First-principles data

Task: estimate the PBEsol result for the (10-10) surface of wurtzite ZnS (P63mc) (13.1 Å film).
Answer: electron affinity 3.74 eV
Experimentally, ZnS (zincblende, F-43m) has an electron affinity of 3.9 eV.

Task: estimate the SevenNet-0 (machine-learned potential) result for Rb₃Cs₃Cl₃IBr₂ (Cmm2).
Answer: formation energy -1.85 eV/atom

Q: What does r²SCAN give for Mn substituting for Ru in RuPd2NiGe2 (P-4m2) (1 in 4) (remark: doubtful: it includes the strain energy of another functional's geometry)?
A: The substitution energy is -0.70 eV.

Q: What does PBEsol give for a neutral Zn vacancy in ZnV2O6 (C2) (36-atom cell, from the pure elements)?
A: The formation energy is 6.36 eV.

Task: estimate the r²SCAN result for Ta substituting for W in HfWO4 (Cmmm) (1 in 4).
Answer: density of states within about 0.4 eV of the Fermi level 0.487 states/eV per atom

Q: What does HSE06@PBE give for a (001)-oriented MgC₂ surface (I4/mmm) (slab thickness = 14.1 Å)?
A: The ionization energy is 7.63 eV.

Q: What does WC give for ordered Ta₀.₅Nb₀.₅PO₅ (P4mm)?
A: The formation energy is -2.54 eV/atom.

Task: estimate the SevenNet-l3i5 (machine-learned potential) result for MoTiN (Imma) (remark: without LO-TO splitting).
Answer: highest zone-center phonon frequency 604 cm-1